DFT results

α-quartz SiO2(0001) surface with a geminal silanol density of 9.7 nm⁻², ordered monolayer of the aminosilane C15H36N2Si (O-H* + R-SiMe2(NMe2) → O-SiMe2R* + HNMe2, R = 11-aminoundecyl), surface density 3.25 molecules per nm², 2 in each cell by rev-vdW-DF2 → gauche defect count of the molecular tails 1 per cell, number of adsorbate–surface bonds averaged over the molecules 1 per molecule, average distance from the adsorbate's Si to the surface O atoms it is bonded to 1.69 Å
clean Pt(111), ordered monolayer of the phosphonic acid C4H11O3P (R-PO(OH)2 → RPO3* + H2, R = butyl), surface density 3.75 molecules per nm², 1 in each cell by rev-vdW-DF2 → gauche defect count of the molecular tails 0 per cell, number of adsorbate–surface bonds averaged over the molecules 3 per molecule, average distance from the adsorbate's O to the surface Pt atoms it is bonded to 2.08 Å